Calculated properties

Within r2SCAN, Ge4LaPd6 in P-6m2 is found to have a La-5d N(EF) per eV per La atom of 0.85, a La-4f N(EF) per eV per La atom of 0.060, a Pd-4d N(EF) per eV per Pd atom of 0.33, a Ge-4s N(EF) per eV per Ge atom of 0.055 and a Ge-4p N(EF) per eV per Ge atom of 0.47.
Recoil-free γ-ray resonance absorption by antimony-121 in NdNi2Sb2 in P4/nmm was studied in r2SCAN, where its average Mössbauer isomer shift (IS) referenced to InSb equals 1.30 mm/s.
Within r2SCAN, Au3CsRb2 in P4/mmm is found to have a conduction-band effective mass of 0.27 mₑ.
Within r2SCAN, CuF6RbRu in C2/c is found to have a ΔE to next VB (same spin) of 0.24 eV.
Within r2SCAN+U+rVV10 shifted to the HSE06 gap, Cl4VZn in P2/m is found to have a n∞ of 1.89, an ion-clamped dielectric constant of 3.58, a n at 589 nm of 1.93, a birefringence in the long-wavelength limit of 0.080, an optical anisotropy Δn (589 nm) of 0.092 and an Abbe value of 35.
Within r2SCAN, Y2ZrIn in P4/mmm is found to have a C_abs/V of a small sphere in water (400–700 nm) of 20 μm²/μm³ and a C_abs/V of a small sphere in water (700–1350 nm) of 4.5 μm²/μm³.
Within r2SCAN, K3NaO6S2 in P-3m1 is found to have a ⟨V_Bader⟩(K) of 19.3 Å³, a ⟨V_Bader⟩(Na) of 8.3 Å³, a ⟨V_Bader⟩(S) of 14.9 Å³ and a ⟨V_Bader⟩(O) of 16.4 Å³.
Al9Co2Mg in P6/mmm was studied in r2SCAN, where its absorptive part of the interband relative permittivity at 3 eV equals 24 and its absorptive part of the interband relative permittivity at 5 eV equals 5.4.